Within LAK on r2SCAN geometries, an O atom (of a hydroxyl; neighbours Zn at 2.15 Å (which has 4 O), In at 2.22 Å (6 O), Zn at 2.33 Å (5 O); H at 0.968 Å; 0.97 Å from the defect) at interstitial H (charge -1; as a hydroxyl; nearest metals Zn at 2.5 Å, Zn at 2.8 Å, In at 2.8 Å, In at 2.8 Å and Zn at 2.8 Å) in a-InGaZnO (In:Ga:Zn = 5:1:3) (remark: such values missed their lab check; a learned potential made the glass; it may ionize in a larger cell; metals trap two of the electrons, and in HSE06 such forms are almost never as stable as charge +1; includes a lasting rearrangement of the glass) is found to have a ¹⁷O C_Q of -7.36 MHz and an asymmetry parameter η of the electric field gradient tensor of 0.03.

the third intermediate in the aqueous cleavage of the Ge-O bond of GeF3-OSi(OH)3 (a cluster model of a silicate of Ge) by H2O2 (keeping its O-O bond) (3 further explicit waters, etchant at 1 mol/L, associative path; at this point: adduct) was studied in ωB97M-V/SMD//B3LYP-D4, where its Ge-O WBO (bond to leaving group) equals 0.35, its q_IAO(central Ge) equals 1.82 e and its leaving O atom charge (IAO) equals -0.83 e.

Hf-site Al next to Hf-site Al (Al_{Hf}–Al_{Hf}) in ZrHfO4 [Pc] (polar orthorhombic polymorph, (001) planes occupied alternately by hafnium and zirconium, defect with net charge -1, electron spin 1/2 and symmetry close to C1) was studied in PBEsol on HSE06 geometries (remark: this charge is never the stable one), where its combined contribution of all aluminum atoms to the net spin magnetisation equals -0.01 electrons, its combined contribution of all hafnium atoms to the net spin magnetisation equals 0.00 electrons, its combined contribution of all oxygen atoms to the net spin magnetisation equals 1.01 electrons and its combined contribution of all zirconium atoms to the net spin magnetisation equals -0.01 electrons.

An In atom (neighbours O at 2.08, 2.09 and 2.16 Å; H at 1.73 Å; nearest metal In at 3.35 Å; 1.73 Å from the defect) at an O vacancy holding one H (charge +1; as H on metal; the missing O was bonded to 4 In; nearest metals In at 2.0 Å, In at 2.5 Å, In at 2.6 Å, In at 3.4 Å and In at 4.2 Å) in a-InGaZnO (In:Ga:Zn = 10:1:1) was studied in DFT (r2SCAN) (remark: such values missed their lab check, which had only other elements; a learned potential made the glass), where its C_Q(¹¹⁵In) equals -403 MHz and its asymmetry parameter η of the electric field gradient tensor equals 0.65.

A Zn atom (neighbours O at 1.97, 1.99 and 2.05 Å; H at 1.64 Å; nearest metal Zn at 2.83 Å; 1.64 Å from the defect) at interstitial H (charge -1; as H on metal; nearest metals Zn at 1.6 Å, In at 2.0 Å, In at 3.3 Å, In at 3.3 Å and Zn at 3.4 Å) in amorphous In-Ga-Zn oxide (In:Ga:Zn = 5:1:6) was studied in HSE06 on r2SCAN geometries (remark: such values missed their lab check; a learned potential made the glass; usually not the lowest form at this charge), where its ⁶⁷Zn NQCC (C_Q) equals -16.6 MHz and its asymmetry parameter η of the electric field gradient tensor equals 0.84.

Within rev-vdW-DF2, acetylacetonate adsorbed on Pt(111) (1.29 nm² cell, acac: acetylacetonate) is found to have a work function Φ at 0.8 nm⁻² of 4.92 eV, an average Bader charge per adsorbate at a coverage of 0.8 nm⁻² of -0.32 e, a work function Φ at 1.6 nm⁻² of 4.42 eV, an average Bader charge per adsorbate at a coverage of 1.6 nm⁻² of -0.38 e, a work function Φ at 2.3 nm⁻² of 4.17 eV and an average Bader charge per adsorbate at a coverage of 2.3 nm⁻² of -0.42 e.

An H atom (neighbours Ga at 1.68 Å (which has 4 O), In at 2.02 Å (5 O); nearest O at 2.60 and 2.85 Å) at an O vacancy holding one H (charge 0; as H on metal; the missing O was bonded to 1 In, 1 Ga and 1 Zn; nearest metals In at 1.9 Å, Ga at 1.9 Å, Zn at 2.3 Å, Ga at 3.5 Å and Ga at 3.7 Å) in amorphous In-Ga-Zn oxide (In:Ga:Zn = 1:4:1) was studied in DFT (r2SCAN) (remark: not checked against measurements; a learned potential made the glass; it may ionize in a larger cell; this form is never the stable one in HSE06), where its ¹H a_iso equals 51.7 MHz, its weakest principal hyperfine coupling to the hydrogen-1 nucleus equals 45.7 MHz, its ¹H hyperfine interaction along the principal axis of second-strongest coupling equals 46.1 MHz and its principal hyperfine parameter Aii of ¹H (largest in magnitude) equals 63.3 MHz.

Within HSE06 on r2SCAN geometries, Fe on Al's site at the Al core of the 90° Shockley partial in AlAs [F-43m] (Burgers vector 1/6⟨112⟩, line along ⟨110⟩, glide plane (111), core structure: glide set, with the double-period reconstruction, one defect per 16.1 Å of line) (remark: the same calculation in r2SCAN missed its lab check in Si; includes the potential of a charged line, which depends on the cell) is found to have a binding energy to the dislocation (positive = attractive) at a Fermi level 0.94 eV above the VBM of 0.96 eV and a binding energy to the dislocation (positive = attractive) at a Fermi level 1.68 eV above the VBM of 0.06 eV.

Within PBEsol on rescaled r2SCAN geometries, a C interstitial defect (C_{i}) in NiSi [Pnma] (CH4/H2 atmosphere at 1 bar per gas, in the absence of compound formation) (remark: not checked against measurements) is found to have a log₁₀ solubility of C (C/host atomic ratio) at 100 °C of -49.8, a log₁₀ solubility of C (C/host atomic ratio) at 400 °C of -25.3 and a log₁₀ solubility of C (C/host atomic ratio) at 800 °C of -13.6.

Within PBEsol + harmonic transition-state theory on rescaled r2SCAN geometries and vibrations, migration of the N interstitial in Re [P63/mmc] (slowest diffusion direction, parallel to the (001) plane) (remark: the same calculation in r2SCAN missed its lab check on diffusivities) is found to have a common logarithm of the diffusion constant in m² s⁻¹ at 100 °C of -33.2, a common logarithm of the diffusion constant in m² s⁻¹ at 400 °C of -20.9, a common logarithm of the diffusion constant in m² s⁻¹ at 800 °C of -15.2, an activation energy for diffusion from the Arrhenius slope at 400 °C of 2.05 eV and a log10 of the diffusion pre-exponential factor D0 (m²/s) at 400 °C of -5.6.

the reactant-side complex (gas-phase oxidative addition, IrCl3 + N2H4 → Ir(NH2)2Cl3) (in the S = 1 spin state) was studied in PW6B95-D3(BJ)//ωB97X-D3(BJ) (remark: not checked against measurements; strong spin-orbit coupling is left out), where its H − H(separated reactants) at 298 K equals -173.5 kJ mol⁻¹.

C on Si's site near the interface of pseudomorphic Si0.75Ge0.25 on Si(001) (distance from interface 1 into the Si0.75Ge0.25: 3.4 Å) was studied in TASK (remark: one site in one model; shallow levels aren't counted), where its stable charge state q for EF anywhere in the Si0.75Ge0.25 band gap equals 0.00 e.

Within DFT (r2SCAN), a Zn atom (bonded to 4 O; 3.80 Å from the defect) at an O vacancy (charge 0; the missing O was bonded to 2 Ga and 1 Zn; nearest metals Ga at 1.3 Å, Zn at 1.9 Å, Ga at 2.7 Å, Zn at 2.8 Å and In at 3.4 Å) in a-InGaZnO (In:Ga:Zn = 2:1:2) (remark: such values missed their lab check; a learned potential made the glass; includes a lasting rearrangement of the glass) is found to have a ⁶⁷Zn NQCC (C_Q) of 28.3 MHz and an asymmetry parameter η of the electric field gradient tensor of 0.76.

the reaction SiHC(CH3)(NCH3)2* → Me-amd* + SiH* on Co(0001) (Me-amd: N,N'-dimethylacetamidinate) was studied in harmonic transition-state theory on r2SCAN+rVV10//rev-vdW-DF2 (remark: the same calculation in rev-vdW-DF2 missed its lab check on barriers; the saddle has no imaginary mode on a rigid slab; its magnetic state may differ from rev-vdW-DF2's), where its log10 kb (s⁻¹ per site, unit coverages) at 300 °C equals -3.1.

Within r2SCAN with a full core hole, an O atom (neighbours Ga at 1.83 Å (which has 4 O), Zn at 1.92 Å (4 O), Zn at 2.00 Å (3 O); 3.23 Å from the defect) at an O vacancy (charge 0; the missing O was bonded to 4 Zn; nearest metals Zn at 1.8 Å, Zn at 1.8 Å, Zn at 1.9 Å, Zn at 3.0 Å and Ga at 3.3 Å) in amorphous gallium-zinc oxide (1:1 Ga:Zn) (broadened by 1 eV, energy scale aligned to the experimental peak of ZnO) (remark: not checked against measurements; a learned potential made the glass) is found to have a σ_peak (O K-edge absorption, 1st of 4 peaks) of 0.85 Mb, an oxygen K-edge photoabsorption cross section at peak 2 of 4 of 0.93 Mb, an O K-edge absorption cross section at the 3rd of 4 peaks of 0.65 Mb and a cross section at the 4th of 4 maxima in the O K-edge XANES of 0.51 Mb.

Within DFT (r2SCAN), diffusion of the pair of substitutional La and a vacancy on Hf sites in bulk monoclinic HfO2 (charge -5) (remark: this method missed its lab check; no finite-size charge correction) is found to have an activation energy for migration of 3.60 eV.

the second intermediate in the aqueous cleavage of the Si-O bond of SiF3-OSiH3 (a cluster model of SiO2) by H2F3⁻ (3 further explicit waters, etchant at 1 mol/L, associative path; at this point: adduct) was studied in ωB97M-V/SMD//B3LYP-D4, where its Si-O WBO (bond to leaving group) equals 0.39 and its leaving O atom charge (IAO) equals -0.84 e.

near-interfacial V_O defect with one F atom added, a-Al2O3 on a-SiO2 (depth in a-Al2O3 = 5.2 Å, relative to interface 1) was studied in hybrid DFT (HSE06) (remark: one site in one model; the glass itself may hold the carrier; includes a wider rearrangement of the stack; this method missed its lab check), where its Et − Ev (+1/-1), a-Al2O3 equals 5.11 eV.

one HCl molecule on free-standing monolayer h-BN with a 13-atom hole (the three rings about one B) whose 9 rim atoms each carry one H was studied in HSE06-D3(BJ) on r2SCAN+rVV10 geometries (remark: r2SCAN+rVV10 missed its lab check on the few such cases measured; partly strain, at r2SCAN+rVV10's lattice constant; only a gas that has settled in a well meets a barrier), where its ΔETS for permeation (vs. free gas) equals -0.156 eV.

A C atom (bonded to 3 H and C; 1.6 Å above the adsorbate-free surface's top heavy atom) of intact adsorbed AlEt3 on β-Si3N4(0001) carrying 6.0 F nm⁻² and 6.0 NH nm⁻² (surface coverage 0.67 nm⁻²) was studied in r2SCAN on r2SCAN+rVV10 geometries (remark: at best metastable, as a reacted form is lower), where its atoms-in-molecules (AIM) charge on C in the ground state equals 0.02 e, its atoms-in-molecules (AIM) charge on C with the core vacancy present and its charge counted equals -1.10 e and its Bader electron gain ΔN of the adsorbate in response to core ionization (overestimates the transferred charge) equals 0.06.

Within r2SCAN on HSE06 geometries, Mg-site Ti next to Mg-site Sc (Ti_{Mg}–Sc_{Mg}) in MgO (charge +1, spin 1, about C2v symmetry, nucleus: O with 4 Mg at 2.07 to 2.16 Å, 1 Sc at 2.11 Å and 1 Ti at 2.15 Å, 2.15 Å from the atom with the most spin, mean of 2 alike) is found to have a ¹⁷O quadrupole coupling constant of 0.79 MHz and an atomic spin population (Voronoi partitioning) of 0.057 electrons.

the reaction Ir(EtCp)(chd)* → Ir(cyclo[CH2CHCHCHCHCH])(EtCp)* + H* on Ir(111) precovered with 5.6 NH per nm² (1.61 nm² cell, chd: 1,3-cyclohexadiene) was studied in RPBE//rev-vdW-DF2 (remark: counts from the reactant's rearranged layer; the search may have missed a lower arrangement of the layer; any barrier to entering the layer is left out), where its saddle-point energy with respect to the gaseous reactant equals 1.94 eV.

Migration of the P interstitial in AlTiN2 [I41/amd] (P sitting on an N site, N displaced, lowest-diffusivity direction, parallel to [001]) was studied in PBEsol + harmonic transition-state theory on rescaled r2SCAN geometries and vibrations (remark: not checked against measurements; the small cell strains the interstitial, raising its energy; the small cell strains the saddle, raising its energy; one saddle of the network is mostly a move of host atoms, with an assumed prefactor; most of the impurity would be trapped at vacancies, so a measured diffusivity would be lower), where its common logarithm of the diffusion constant in m² s⁻¹ at 100 °C equals -33.9, its common logarithm of the diffusion constant in m² s⁻¹ at 400 °C equals -21.7, its common logarithm of the diffusion constant in m² s⁻¹ at 800 °C equals -16.2, its activation energy for diffusion from the Arrhenius slope at 400 °C equals 2.00 eV and its log10 of the diffusion pre-exponential factor D0 (m²/s) at 400 °C equals -6.7.

Within r2SCAN+rVV10, a heterobilayer of SnSSe atop HfSe2 obtained from AbC CbA stacking by shifting the upper layer 5/6 of the cell's long diagonal, Se-Sn-S from the bottom (upper-case anion and lower-case cation sites, lettered from below, strained to a common lattice, AbC AcB located at 1/3) (remark: not checked against measurements) is found to have a stacking energy with respect to AbC AcB of 49.22 meV per unit cell, an interlayer spacing d (between the facing atomic planes) of 3.531 Å and a potential step (top vacuum minus bottom vacuum) of -274.9 mV.

Within r2SCAN+rVV10, SiH2(NEt2)2 adsorbed on W(110), with half a layer of O in threefold hollows (2×1) (coverage 0.59 per nm², intact) (remark: at best metastable, as a reacted form is lower in r2SCAN+rVV10) is found to have a minimum Si-W distance between adsorbate Si and surface W of 2.57 Å, a minimum H-W distance between adsorbate H and surface W of 1.85 Å, a largest change in Si-H bond length on adsorption of 0.235 Å, a largest change in Si-N bond length on adsorption of 0.043 Å and a largest change in C-N bond length on adsorption of 0.027 Å.

Within hybrid DFT (HSE06), an O vacancy near the interface of amorphous Y2O3 on amorphous SiO2 (5.3 Å into the amorphous Y2O3 from interface 1, at a site bonded to 3 Y) (remark: one site in one model) is found to have a net spin moment, q = +2 of 0.00 μB and a minimum Y–Y distance across the vacancy (q = +2) of 3.82 Å.

Within ωB97M-V//r2SCAN+rVV10, Mo(CO)6 on hydroxylated wurtzite ZnO(0001) (5.6 bridging OH/nm²) (coverage 0.92 × 10¹⁴ cm⁻², molecular state) (remark: not checked against measurements; the slab has an unscreened polarization field; a bond of the surface opens) is found to have an energy of adsorption, negative when adsorption is favorable of -1.16 eV.

The etch step (*O)SiF3 + HCOOH(g) → *OH + SiF3(OCHO)(g) (HCOOH breaking the last Si-O back bond; once the site has reacted with 2 HF) on α-cristobalite SiO2(101) with 4.9 single silanols per nm² (1.63 nm² cell) was studied in r2SCAN+rVV10 (remark: the saddle covers only a later part of the step; the saddle may be that of another motion), where its change in zero-point energy from the adsorbed reactant to the transition state equals -0.02 eV and its zero-point vibrational energy (ZPVE) contribution to the transition state energy relative to isolated reactants equals 0.04 eV.

the reactant-side complex (gas-phase oxidative addition, RuCl2(CO)2 + H2O → RuH(OH)Cl2(CO)2) (S = 0) was studied in ωB97M-V//ωB97X-D3(BJ) (remark: not checked against measurements), where its H − H(separated reactants) at 298 K equals -114.4 kJ mol⁻¹.

Within HISS, S on O's site in β-Ga2O3 [C2/m] (on the O site with 3 Ga neighbours at a mean 1.91 Å, net spin 0 μB at charge +2 and 1 μB at charge +1) (remark: a lower electronic state was found; one charge is never the lowest (negative U); such values missed their lab check) is found to have an energy released on relaxing charge state +2 from the equilibrium geometry of charge state +1 to its own of 3.50 eV.

a Si vacancy near the SiO2/4H-SiC(11-20) interface (4-fold C-coordinated site in 4H-SiC, 5.3 Å away from interface 1) was studied in DFT (r2SCAN) (remark: one site in one model; a metastable level in HSE06; the defect moves or rebonds away from this site; the same calculation in HSE06 missed its lab check), where its +1/0 trap level above the valence band edge of 4H-SiC equals 1.63 eV and its 0/-1 trap level above the valence band edge of 4H-SiC equals 1.13 eV.

Within ωB97M-V/SMD//B3LYP-D4, the aqueous oxidation of the Ge-Si bond of Ge(SiH3)(OH)F-SiH3 (a cluster model of SiGe) by H2O2 (3 further explicit waters, etchant at 1 mol/L, multistep oxidation) (remark: this method missed its lab check; no saddle was found, so a constrained structure stands in for it) is found to have a free energy of activation from the separated reactants to the first transition state at 25 °C (Si–O bond formation with 2 hydrogen transfers) of 73.9 kJ mol⁻¹.